Computed values

Compound  Symmetry  System  Method  Remark  Result
Ti2TaNbC4  P4mm  Hf substituting for Ti (site 1 of 2), 1 in 8  optB88-vdW  -  DOS near E<sub>F</sub> (about ±0.4 eV) 0.291 states/eV per atom
SrCaAuAg  -  (110) slab, thickness ≈ 8 Å, Cu substituted for the outermost Ag  DFT (PBEsol)  -  DOS near E<sub>F</sub> (about ±0.2 eV) 0.655 states/eV per atom
FeRh<sub>2</sub>Al<sub>8</sub>  No. 71  (001)-oriented surface, 16.0 Å thick film  hybrid DFT (HSE06)  not the ground state; doubtful: it includes the strain energy of another functional's geometry  surface energy γ 1.85 J/m2
MnPd<sub>12</sub>Sb<sub>3</sub>  No. 123  -  DFT (PBEsol)  -  a-axis length 3.965 Å; unit-cell parameter c 15.77 Å
Y<sub>3</sub>SnTe<sub>2</sub>  No. 71  -  hybrid DFT (HSE06)  -  formation energy per atom -1.41 eV atom⁻¹
2H-NbSe<sub>2</sub>  No. 194  oxygen-on-selenium substitution (O<sub>Se</sub>), 1 out of 16  SevenNet-l3i5 (machine-learned potential)  doubtful: it includes the strain energy of another functional's geometry  substitution energy E<sub>sub</sub> -1.95 eV
ZrRh<sub>2</sub>Cu  No. 123  neutral rhodium vacancy (V<sub>Rh</sub>), relative to the pure elements, supercell of 32 atoms  r²SCAN+SOC  doubtful: it includes the strain energy of another functional's geometry  defect formation energy 1.76 eV
HfMo<sub>2</sub>N<sub>3</sub>  No. 182  (10-10)-oriented surface, 8.7 Å thick film  DFT (r2SCAN)  -  surface energy γ 2.48 J/m2